1. low-density amorphous InGaZnO4 (5.53 g/cm³), O atom (neighbours Zn at 1.91 Å (which has 4 O), Zn at 2.04 Å (5 O), Zn at 2.06 Å (4 O), In at 2.14 Å (6 O)), non-defective cell, melt-quench realization 1, spectrum broadened by 1 eV, photon energies calibrated using the experimental ZnO peak: LAK with a full core hole on r2SCAN geometries (remark: not checked against measurements; a learned potential made the glass) absolute height of the 1st of 4 peaks in the oxygen K-edge absorption spectrum 1.24 Mb, peak absorption cross section at the oxygen K edge (2nd peak out of 4) 0.62 Mb, σ_abs at the 3rd of 4 O K-edge peaks 0.48 Mb, σ_abs at the 4th of 4 O K-edge maxima 0.37 Mb